Compound  Symmetry  Theory  Density of states within about 0.4 eV of the Fermi energy [states/eV per atom]  ω_max(Γ) of the simulation cell [cm⁻¹]
AlB3N2As2  Cmm2  LDA  0.223  855.5